When V_O + H near the interface of a-SiO₂ on a-InGaZnO₄ (at a depth of 3.1 Å in amorphous InGaZnO₄ from interface 2) is calculated with r2SCAN meta-GGA (remark: one site in one model; a metastable level in HSE06; the glass itself may hold the carrier; the passivant doesn't stay bonded at the defect; its depth differs with its charge; the same calculation in HSE06 missed its lab check), the thermodynamic transition level ε(+2/+1) relative to the valence band maximum of amorphous InGaZnO₄ is 1.01 eV.